Calculated properties

Nb3Zn [Pm-3m] | DFT-r2SCAN | mass density 8.403 g/cm³ | mean nearest-neighbour (NN) spacing 2.886 angstrom | unit cell dimension a 4.082 angstrom | mean Nb-site bond distance (CN = 12) 2.886 angstrom
HfSnS2Se2 [C2/m] | r2SCAN+rVV10 | mass density 5.821 g/cm³ | mean nearest-neighbour (NN) spacing 2.603 angstrom | unit cell dimension a 13.76 angstrom | lattice constant b 3.706 angstrom | length of lattice vector c 6.536 angstrom | angle between the a and c axes of the conventional cell 117.2 °
monoclinic Ta$_{2}$S$_{5}$ [C2/m, monoclinic] | DFT-r2SCAN | mass density 4.127 g/cm³ | mean nearest-neighbour (NN) spacing 2.291 angstrom | unit cell dimension a 9.733 angstrom | lattice constant b 8.308 angstrom | length of lattice vector c 6.579 angstrom | angle between the a and c axes of the conventional cell 127.8 °
hexagonal Nb$_{2}$PtAl$_{3}$ [P6$_{3}$/mmc, hexagonal] | DFT-r2SCAN | mass density 8.197 g/cm³ | mean nearest-neighbour (NN) spacing 2.624 angstrom | unit cell dimension a 5.200 angstrom | length of lattice vector c 7.991 angstrom | mean Pt-site bond distance (CN = 6) 2.522 angstrom